DFT (r2SCAN) run on K2AlO2F (P-3m1, no. 164) finished: lowest optical phonon at the zone centre (negative if imaginary) = 117.8 cm⁻¹
HSE03 run on MgCdSeS (Pmm2, no. 25) finished: lowest optical phonon at the zone centre (negative if imaginary) = 39.03 cm⁻¹
hybrid DFT (HSE06) run on Nb4B2SnS (P-6m2, no. 187) finished: lowest optical phonon at the zone centre (negative if imaginary) = 93.37 cm⁻¹
SevenNet-l3i5 (machine-learned potential) run on ZrPd2O6 (P-31m, no. 162) finished: lowest optical phonon at the zone centre (negative if imaginary) = 152.3 cm⁻¹
PET-OMat-S (machine-learned potential) run on tetragonal YSi2, under biaxial strain of +3% in the (110) plane, other dimensions fixed finished: lowest optical phonon at the zone centre (negative if imaginary) = 81.33 cm⁻¹
SevenNet-0 (machine-learned potential) run on RhPdAg4 (Pmmm, no. 47) finished: lowest optical phonon at the zone centre (negative if imaginary) = 35.17 cm⁻¹
hybrid DFT (HSE06) run on PtZn2 (P-3m1, no. 164), keeping the PtAu2 lattice finished: lowest optical phonon at the zone centre (negative if imaginary) = 63.52 cm⁻¹
SevenNet-l3i5 (machine-learned potential) run on L21 CrCo2In finished: lowest optical phonon at the zone centre (negative if imaginary) = -64.82 cm⁻¹
r2SCAN+D3(BJ) run on Ga2SeS (R3m, no. 160) finished: lowest optical phonon at the zone centre (negative if imaginary) = 20.43 cm⁻¹
PET-OMAD-S (machine-learned potential) run on Mg3Pt2Au (P4/mmm), +1.5% biaxial strain in the (110) plane, other dimensions held finished: lowest optical phonon at the zone centre (negative if imaginary) = 54.25 cm⁻¹
MACE-MPA-0 (machine-learned potential) run on Li2Ga2STe3 (C2, no. 5) finished: lowest optical phonon at the zone centre (negative if imaginary) = 58.21 cm⁻¹
MACE-MPA-0 (machine-learned potential) run on HfPtPd2 (P4/mmm, no. 123) finished: lowest optical phonon at the zone centre (negative if imaginary) = 112.5 cm⁻¹
SevenNet-0 (machine-learned potential) run on CsZn2BO3Cl2 (R32, no. 155), (0001) biaxial strain, ε = -1% finished: lowest optical phonon at the zone centre (negative if imaginary) = 31.25 cm⁻¹
hybrid DFT (HSE06) run on Pb2SiGe3 (Cm, no. 8) finished: lowest optical phonon at the zone centre (negative if imaginary) = 42.53 cm⁻¹
DFT (r2SCAN) run on NbRuPtAl (I-4m2) finished: lowest optical phonon at the zone centre (negative if imaginary) = 126.0 cm⁻¹
vdW-DF3-opt1 run on C15 LaPt2 (Fd-3m) finished: lowest optical phonon at the zone centre (negative if imaginary) = 52.61 cm⁻¹